First-principles data

PbGa2O4 (Ama2, #40) was studied in DFT (PBEsol), where its calculated band-gap energy equals 3.4 eV.